DFT results

## Σ3 (111)[1-10] symmetric tilt CSL boundary in CsCl-type IrAl with Ir substituted by Mo, A = 0.62 nm² per solute
PBEsol results
remark: not checked against measurements; the fracture surfaces are metastable
Rice-Wang change in cleavage work per impurity atom (negative when embrittling), impurity at its minimum-energy site on either cleaved surface: -0.88 eV

## interstitial O at the Σ5 (310)[001] symmetric tilt grain boundary in rock-salt TiN, A = 0.57 nm² per solute
PBEsol results
remark: not checked against measurements
Rice-Wang change in cleavage work per impurity atom (negative when embrittling), impurity at its minimum-energy site on either cleaved surface: -1.64 eV

## Mg at the coherent Ir(111)/Ru(0001) interface, solute coverage 1 atom per 0.77 nm², 1:1 coincidence cell, 0° rotation, Ru strained 0.5% and 0.5%
PBEsol results
remark: the same calculation in r2SCAN missed its lab check; an idealized interface, with no sites tried inside the Ru; the conductor would break within itself first
Rice-Wang change in cleavage work per impurity atom (negative when embrittling), impurity left on the Ru side of the cleaved interface: -0.30 eV

## gold at a Σ = 17 (410)[001] symmetrical tilt boundary in an fcc copper bicrystal, A = 0.79 nm² per solute
RPBE results
remark: only its sign in r2SCAN was checked against measurements
Rice-Wang change in cleavage work per impurity atom (negative when embrittling), impurity at its minimum-energy site on either cleaved surface: -0.04 eV